We ran HSE06 on r2SCAN+rVV10 geometries on 2H-WSe<sub>2</sub> (P63/mmc) with 6.25% of the Se atoms replaced by Sb (2.0×10²¹ cm⁻³) (neutral dopants periodically arranged in the layered bulk, cell fixed to the undoped r2SCAN+rVV10 one, spin-orbit interaction omitted) (remark: this method missed its lab check) and found that its hole optical mass from rigid-band filling of the pure host to the same carrier concentration is 0.838 m_e and its ħω_p (unscreened, undoped host in the RBA, equal hole density) is 1.82 eV.
We ran TASK on r2SCAN geometries on α-Ga<sub>2</sub>O<sub>3</sub> (R-3c) with Hf/(Hf+Ga) = 3.12% (1.3×10²¹ cm⁻³) (neutral dopants on a regular lattice, r2SCAN cell of the dopant-free crystal, SOC off) (remark: the same calculation in HSE06 missed its lab check) and found that its optical effective mass of the undoped host in the rigid-band approximation at the same electron concentration is 0.447 m_e and its unscreened plasma frequency ħω_p (rigid-band model of the undoped host, same electron density) is 2.00 eV.
When Sb-doped Si<sub>3</sub>Ge (P-4m2, 1.04% of Si sites substituted, 3.8×10²⁰ cm⁻³) (chemically ordered alloy, neutral supercell dopants, site coordinated by 2 Si + 2 Ge, host r2SCAN lattice constants, mm2 site symmetry, SOC neglected) is calculated with TASK on r2SCAN geometries (remark: the same calculation in HSE06 missed its lab check; another form is close in energy, and other methods may prefer it), the optical effective mass of the undoped host in the rigid-band approximation at the same electron concentration is 0.433 m_e and the unscreened plasma frequency ħω_p (rigid-band model of the undoped host, same electron density) is 1.10 eV.
We ran TASK on r2SCAN geometries on Sn-substituted BAs (F-43m, 1.56% Sn occupancy on the B site, 5.7×10²⁰ cm⁻³) (neutral dopants on a regular lattice, r2SCAN cell of the dopant-free crystal, SOC off) (remark: the same calculation in HSE06 missed its lab check) and found that its optical effective mass of the undoped host in the rigid-band approximation at the same electron concentration is 0.312 m_e and its unscreened plasma frequency ħω_p (rigid-band model of the undoped host, same electron density) is 1.59 eV.
We ran r2SCAN on r2SCAN+rVV10 geometries on 2H-MoSe2 (P63/mmc) with Re on 4.17% of the Mo sites (6.7×10²⁰ cm⁻³) (bulk layered crystal, periodic array of neutral dopants, at the undoped r2SCAN+rVV10 lattice, no spin-orbit coupling) (remark: the same calculation in HSE06 missed its lab check; the sampled k-points may miss some valleys) and found that its electron optical effective mass (undoped host, same electron concentration, jellium background) is 0.673 m_e and its unscreened ħω_p (undoped host, same electron count, jellium background) is 1.17 eV.
We ran LAK on r2SCAN geometries on AlP (space group F-43m) doped with Te to 1.5×10²¹ cm⁻³ (6.25% substitution of P) (neutral dopants on a regular lattice, r2SCAN cell of the dopant-free crystal, SOC off) (remark: the same calculation in HSE06 missed its lab check) and found that its optical effective mass of the undoped host in the rigid-band approximation at the same electron concentration is 0.484 m_e and its unscreened plasma frequency ħω_p (rigid-band model of the undoped host, same electron density) is 2.08 eV.
When α-Ga2O3 (R-3c) with Ti on 3.12% of the Ga sites (1.3×10²¹ cm⁻³) (periodic array of neutral dopants, at the undoped r2SCAN lattice, site symmetry 1, no spin-orbit coupling) is calculated with DFT (r2SCAN) (remark: the same calculation in HSE06 missed its lab check; another form is close in energy, and other methods may prefer it; dopant states pin the Fermi level, so the carrier count is an estimate), the optical effective mass of the undoped host in the rigid-band approximation at the same electron concentration is 0.271 m_e and the unscreened plasma frequency ħω_p (rigid-band model of the undoped host, same electron density) is 0.445 eV.
We ran r2SCAN on r2SCAN+rVV10 geometries on 2H-WSe2 (P63/mmc) with Cl on 2.08% of the Se sites (6.7×10²⁰ cm⁻³) (bulk layered crystal, periodic array of neutral dopants, at the undoped r2SCAN+rVV10 lattice, no spin-orbit coupling) (remark: the same calculation in HSE06 missed its lab check) and found that its optical effective mass of the undoped host in the rigid-band approximation at the same electron concentration is 0.572 m_e and its unscreened plasma frequency ħω_p (rigid-band model of the undoped host, same electron density) is 1.27 eV.
When BP (space group F-43m) doped with Ge to 1.3×10²¹ cm⁻³ (3.12% substitution of P) (neutral dopants on a regular lattice, r2SCAN cell of the dopant-free crystal, SOC off) is calculated with HSE06 on r2SCAN geometries (remark: this method missed its lab check), the hole optical mass from rigid-band filling of the pure host to the same carrier concentration is 0.414 m_e and the ħω_p (unscreened, undoped host in the RBA, equal hole density) is 2.11 eV.
We ran HSE06 on r2SCAN geometries on BAs (space group F-43m) doped with S to 1.1×10²¹ cm⁻³ (3.12% substitution of As) (neutral dopants on a regular lattice, r2SCAN cell of the dopant-free crystal, SOC off) (remark: this method missed its lab check) and found that its optical effective mass of the undoped host in the rigid-band approximation at the same electron concentration is 0.368 m_e and its unscreened plasma frequency ħω_p (rigid-band model of the undoped host, same electron density) is 2.07 eV.
When Si<sub>3</sub>Ge (P-4m2) at a substitutional Tl doping level of 1.5×10²¹/cm³ (4.17% of Si positions) (chemically ordered alloy, neutral supercell dopants, site coordinated by 2 Si + 2 Ge, host r2SCAN lattice constants, mm2 site symmetry, SOC neglected) is calculated with DFT (r2SCAN) (remark: the same calculation in HSE06 missed its lab check; another form is close in energy, and other methods may prefer it), the hole optical mass from rigid-band filling of the pure host to the same carrier concentration is 0.373 m_e and the ħω_p (unscreened, undoped host in the RBA, equal hole density) is 2.36 eV.
When Te-substituted BP (F-43m, 1.56% Te occupancy on the P site, 6.7×10²⁰ cm⁻³) (neutral dopants on a regular lattice, r2SCAN cell of the dopant-free crystal, SOC off) is calculated with DFT (r2SCAN) (remark: the same calculation in HSE06 missed its lab check), the optical effective mass of the undoped host in the rigid-band approximation at the same electron concentration is 0.376 m_e and the unscreened plasma frequency ħω_p (rigid-band model of the undoped host, same electron density) is 1.57 eV.
When Si-substituted AlP (F-43m, 1.56% Si occupancy on the Al site, 3.8×10²⁰ cm⁻³) (neutral dopants on a regular lattice, r2SCAN cell of the dopant-free crystal, SOC off) is calculated with HSE06 on r2SCAN geometries (remark: this method missed its lab check), the optical effective mass of the undoped host in the rigid-band approximation at the same electron concentration is 0.375 m_e and the unscreened plasma frequency ħω_p (rigid-band model of the undoped host, same electron density) is 1.18 eV.
When BP (space group F-43m) doped with Be to 2.7×10²¹ cm⁻³ (6.25% substitution of B) (neutral dopants on a regular lattice, r2SCAN cell of the dopant-free crystal, SOC off) is calculated with TASK on r2SCAN geometries (remark: the same calculation in HSE06 missed its lab check), the hole optical mass from rigid-band filling of the pure host to the same carrier concentration is 0.403 m_e and the ħω_p (unscreened, undoped host in the RBA, equal hole density) is 3.03 eV.
When Zn-substituted AlP (F-43m, 3.12% Zn occupancy on the Al site, 7.6×10²⁰ cm⁻³) (neutral dopants on a regular lattice, r2SCAN cell of the dopant-free crystal, SOC off) is calculated with LAK on r2SCAN geometries (remark: the same calculation in HSE06 missed its lab check), the hole optical mass from rigid-band filling of the pure host to the same carrier concentration is 0.671 m_e and the ħω_p (unscreened, undoped host in the RBA, equal hole density) is 1.25 eV.
When 2H-WSe2 (P63/mmc) with Cl on 6.25% of the Se sites (2.0×10²¹ cm⁻³) (bulk layered crystal, periodic array of neutral dopants, at the undoped r2SCAN+rVV10 lattice, no spin-orbit coupling) is calculated with LAK on r2SCAN+rVV10 geometries (remark: the same calculation in HSE06 missed its lab check; the sampled k-points may miss some valleys), the electron optical effective mass (undoped host, same electron concentration, jellium background) is 0.628 m_e and the unscreened ħω_p (undoped host, same electron count, jellium background) is 2.10 eV.